DFT results

Calculations on copper iron palladium oxide (Cu2Fe3PdO8) (space group R-3m) with r²SCAN+U yield a formation energy of -1.16 eV per atom. Calculations on MgPtO3 (space group Cmcm) with DFT (r2SCAN) yield a formation energy of -1.51 eV per atom. Calculations on PbTcO4Cl (space group Pmn21) with DFT (r2SCAN) yield a formation energy of -1.51 eV per atom. Calculations on lanthanum iron palladium nitride (La2FePdN) (space group P4/mmm) with DFT (r2SCAN) yield a formation energy of -0.85 eV per atom. With DFT (r2SCAN), we obtain for Ba2Ni3CuSi2 (space group P3m1) a formation energy of -0.40 eV per atom. With DFT (r2SCAN), we obtain for hafnium sulfide (Hf3S4) (space group Cmmm) a formation energy of -1.64 eV per atom. Calculations on La4As3O4 (space group Amm2) with DFT (r2SCAN) yield a formation energy of -2.76 eV per atom. Calculations on Mo2O5 (space group I-4) with r²SCAN+U yield a formation energy of -1.91 eV per atom. Calculations on calcium iridium carbide (Ca2IrC) (space group P4/mmm) with DFT (r2SCAN) yield a formation energy of -0.32 eV per atom. With DFT (r2SCAN), we obtain for KCON5 (space group P21/c) a formation energy of -0.01 eV per atom. Calculations on thallium erbium bismuth sulfide (Tl2ErBiS4) (space group P2/m) with r²SCAN+rVV10 yield a formation energy of -1.12 eV per atom. Calculations on HfCu2Au2 intermetallic (space group R-3m) with DFT (r2SCAN) yield a formation energy of -0.29 eV per atom. Calculations on BaIn3Bi4 intermetallic (space group C2/m) with r²SCAN+rVV10 yield a formation energy of -0.23 eV per atom. Calculations on calcium manganese silicide (Ca2MnSi2) (space group C2/m) with DFT (r2SCAN) yield a formation energy of -0.51 eV per atom. Calculations on Ga4GeSb2Te (space group I-42m) with r²SCAN+rVV10 yield a formation energy of -0.21 eV per atom. Calculations on Tl2TmYS4 (space group P2/m) with r²SCAN+rVV10 yield a formation energy of -1.74 eV per atom. With DFT (r2SCAN), we obtain for YbBO3 (space group R-3c) a formation energy of -3.12 eV per atom. With DFT (r2SCAN), we obtain for hafnium cobalt boride (HfCo4B4) (space group P42/n) a formation energy of -0.43 eV per atom. Calculations on copper iron chromium selenide (Cu3FeCr8Se16) (space group P-4m2) with DFT (r2SCAN) yield a formation energy of -0.72 eV per atom. Calculations on C16H14 (space group C2/c) with r²SCAN+rVV10 yield a formation energy of 0.36 eV per atom. Calculations on Cs3Sr2Br7 (space group I4/mmm) with r²SCAN+rVV10 yield a formation energy of -2.22 eV per atom. Calculations on KTl3Sb2Se6 (space group C2/m) with r²SCAN+rVV10 yield a formation energy of -0.51 eV per atom. Calculations on hafnium zirconium tantalum germanide (HfZrTa2Ge2) (space group I4mm) with DFT (r2SCAN) yield a formation energy of -0.67 eV per atom. With r²SCAN+U+rVV10, we obtain for francium manganese bromide (Fr3MnBr5) (space group I4/mcm) a formation energy of -1.77 eV per atom.